Simulation summary

aluminum monotelluride (space group Fm-3m, No. 225), uniaxial strain ∥ [001]: +0.75% / DFT-HSE06 / lowest zone-center optical phonon frequency (negative if imaginary) 110.5 cm^-1